Relaxed structures from a DFT study of a free-standing (101) film of 5 cation layers cut from tetragonal (P42/nmc) ZrO2; indexed on a 3.6 × 3.6 × 5.2 Å cell, with 1 H2O taken up on each face per 45 Å² cell

They can include metastable forms, forms that only their symmetry keeps from distorting, and reference structures, such as a clean host or a free molecule. Many lattices were held, and may come from another functional. Learned potentials proposed many of the starting structures, and made any amorphous part.

A film (4 H, 42 O and 20 Zr atoms), relaxed in r2SCAN+rVV10:
66
Lattice="7.1895 0 0 3.5947 6.3247 0 0 0 31.2" pbc="T T F"
H 1.979 2.106 6.989
O 2.132 1.408 7.628
H 3.53 0.395 7.883
O 4.101 0.007 8.578
O 7.091 0.224 9.023
O 5.351 3.708 9.068
O 9.01 3.741 9.126
Zr 1.677 1.513 9.58
Zr 3.595 4.63 9.685
Zr 5.401 1.379 9.844
Zr 7.177 4.574 9.796
O 3.543 2.132 10.345
O 7.18 2.42 10.322
O 5.594 5.945 10.507
O 8.843 5.839 10.7
O 3.671 4.449 11.709
O 7.124 4.426 11.863
O 5.418 1.697 12.023
O 1.742 1.651 12.145
Zr 3.568 2.534 12.637
Zr 5.402 5.731 12.617
Zr 7.185 2.546 12.695
Zr 8.966 5.701 12.722
O 3.605 0.282 13.243
O 7.161 0.208 13.291
O 9.028 3.818 13.534
O 5.334 3.823 13.556
O 3.571 2.367 14.742
O 7.191 2.385 14.74
O 5.395 5.979 15.016
O 8.961 5.943 15.052
Zr 3.582 0.504 15.643
Zr 7.179 0.487 15.613
Zr 5.38 3.648 15.605
Zr 8.973 3.664 15.636
O 3.597 4.533 16.197
O 7.164 4.497 16.229
O 1.77 1.768 16.51
O 5.392 1.783 16.51
O 3.621 0.328 17.693
O 7.126 0.332 17.713
O 5.364 3.874 18.004
O 8.991 3.943 17.964
Zr 3.596 4.776 18.527
Zr 1.787 1.605 18.556
Zr 5.397 1.619 18.61
Zr 7.158 4.747 18.636
O 7.22 2.492 19.113
O 3.556 2.458 19.221
O 5.43 6.051 19.394
O 8.881 6.039 19.544
O 3.698 4.641 20.549
O 6.972 4.53 20.74
O 1.803 1.749 20.923
O 5.415 2.025 20.936
Zr 3.564 2.793 21.416
Zr 5.383 5.907 21.461
Zr 8.959 5.848 21.57
Zr 7.29 2.627 21.659
O 7.143 0.426 22.098
O 3.606 0.427 22.196
O 9.071 3.934 22.258
O 4.841 4.166 22.681
H 5.478 3.799 23.334
O 6.896 2.876 23.617
H 7.577 3.2 24.211
